[r2SCAN] amorphous In-Ga oxide (In:Ga = 3:1), O atom (bonded to 2 In and 1 Ga; 3.13 Å from the defect) at interstitial H (charge -1; as H on metal; nearest metals In at 1.8 Å, In at 2.0 Å, Ga at 2.8 Å, In at 3.0 Å and Ga at 3.1 Å) (remark: not checked against measurements; a learned potential made the glass; usually not the lowest form at this charge; without the cell's charged background, about 0.2 eV higher per unit of positive charge; with the core hole its sign may differ): initial-state oxygen 1s core-electron binding energy minus its mean value in the film without defects = 0.15 eV, initial-state O 1s core-level binding energy shift relative to the same atom in the defect-free structure = -0.15 eV
[r2SCAN] amorphous multicomponent oxide with In, Ga and Zn cations in a mole ratio of 1:1:2, O atom (bonded to 4 Zn; 3.92 Å from the defect) at interstitial H (charge -1; as a hydroxyl; nearest metals Zn at 2.5 Å, In at 2.6 Å, Zn at 2.6 Å, Zn at 2.9 Å and Zn at 3.0 Å) (remark: not checked against measurements; a learned potential made the glass; it may ionize in a larger cell; metals trap two of the electrons, and in HSE06 such forms are almost never as stable as charge +1; includes a lasting rearrangement of the glass; without the cell's charged background, about 0.2 eV higher per unit of positive charge; with the core hole its sign may differ): initial-state oxygen 1s core-electron binding energy minus its mean value in the film without defects = -0.01 eV, initial-state O 1s core-level binding energy shift relative to the same atom in the defect-free structure = 0.17 eV